PBEsol gives the (100) face of Pb3CdTe4 (C2/m) (7.3 Å film) an ionization potential of 4.23 eV.
PBEsol+D3(BJ) predicts that the (100) face of Ag2GeS3 (Cmc21) (5.8 Å film) has an ionization potential of 5.70 eV.
PBEsol predicts that the (11-20) face of In3NAsSb (P3m1) (8.3 Å film) has an ionization potential of 4.77 eV.
PBEsol gives the (11-20) surface of delafossite AgAlO2 (R-3m) (8.7 Å film) an ionization potential of 5.34 eV.
r²SCAN predicts that the (11-20) face of SrAlSnH (P3m1) (6.7 Å film) has an ionization potential of 4.06 eV.
WC predicts that an atomically thin sheet of ordered GeSe0.25S0.75 has an ionization potential of 4.60 eV.
r2SCAN+rVV10 predicts that an atomically thin sheet of PtS2 (platinum(IV) sulfide) (P-3m1) (3 layers) has an ionization potential of 5.64 eV.
r2SCAN+D3(BJ) predicts that the (010) surface of InGa3N4 (Cm) (8.2 Å film) has an ionization potential of 5.82 eV.
PBE gives a (110) surface slab of AlAs (aluminium arsenide) (about 14 Å thick, with Sb for the outermost As) an ionization potential of 4.71 eV.
PBEsol gives the (100) face of SnGeSi (C2/m) (6.2 Å film, hydrogen-capped) an ionization potential of 4.68 eV.
PBE+D3(BJ) gives the (0001) face of α-quartz germanium oxide (7.6 Å film) an ionization potential of 8.20 eV.
PBEsol gives the (010) face of In3GaAs2Sb2 (Cm) (6.6 Å film) an ionization potential of 4.76 eV.
PBE gives the (11-20) face of ordered InP0.5Sb0.5 (R3m) (8.9 Å film) an ionization potential of 4.85 eV.
PBEsol predicts that the (110) face of ordered Ga0.5Al0.5N (P4/mmm) (10.4 Å film) has an ionization potential of 4.39 eV.
HSE06@PBE predicts that the (110) face of LaSO (Cmce) (8.0 Å film) has an ionization potential of 4.38 eV.
LDA predicts that the (010) face of Ge5Si (Imm2) (18.2 Å film, hydrogen-capped) has an ionization potential of 4.25 eV.